Simulation summary

Compound & Space group & Functional & Drude plasma frequency [eV] & Root-mean-square Fermi velocity [×10⁵ m/s] & ρ$_{0}$ × λ [×10⁻¹⁶ Ω m²] & Minimum plasma frequency [eV] & Drude plasma energy (maximum over directions) [eV] & Electrical resistivity times electron mean free path (ρ·λ) for transport along the best axis [×10⁻¹⁶ Ω m²] \\
\hline
LiPaTiSe$_{4}$ & Imma, orthorhombic & r2SCAN+rVV10 & 0.93 & 1.54 & 95.7 & 0.58 & 1.35 & 51.9 \\
La$_{2}$MgNi$_{16}$ & R3m, rhombohedral & r2SCAN & 2.61 & 1.78 & 18.8 & 2.57 & 2.62 & 18.3 \\